Within transition-state theory on rev-vdW-DF2//r²SCAN+rVV10 (no better than guessing on published processes), the initial uptake of SiH3(NSi2H6) after the inhibitor aniline (100 Pa; a full layer wherever it stays) on bare W(110) versus amorphous Si3N4 with 4.3 NH2 and 4.3 NH per nm² (p_precursor = 10 Pa) (remark: this method missed its lab check on sticking probabilities; first steps on ideal surfaces, not a film's selectivity; one patch of a glass that a learned potential made; the slab has a lower form; this approach missed its lab check on selectivity; uptake on Si3N4 may be too low; uptake on W(110) is rough) is found to have a log10[uptake rate on W(110) / uptake rate on Si3N4] at 150 °C of 9.9, a log10[uptake rate on W(110) / uptake rate on Si3N4] at 250 °C of 9.0 and a log10[uptake rate on W(110) / uptake rate on Si3N4] at 350 °C of 8.4.

Within ωB97M-V//ωB97X-D3(BJ), the gas-phase dissociative ionization e⁻ + SiF3(OiPr) → SiF3 + OiPr⁺ (rearranged) + 2 e⁻ (remark: not checked against measurements) is found to have an E_th (thermochemical, 0 K) of 11.06 eV.

Within scalar-relativistic CCSD(T), a two-atom system of uncharged Co and Pb in free space (energies in the center-of-mass system, collision at zero impact parameter, lowest state found) (remark: not checked against measurements) is found to have a minimum approach distance at an energy of 300 eV of 0.900 Å.

MnP-type NiSi(010) roughened by a half-monolayer strip of its own atoms between two straight steps (steps about 11.1 Å apart, 114 Å² surface cell) was studied in r2SCAN (remark: not checked against measurements; the bare face reconstructs in this cell), where its fraction of reflected electrons with conserved in-plane wavevector equals 0.30 and its interband reflection fraction for electrons equals 0.39.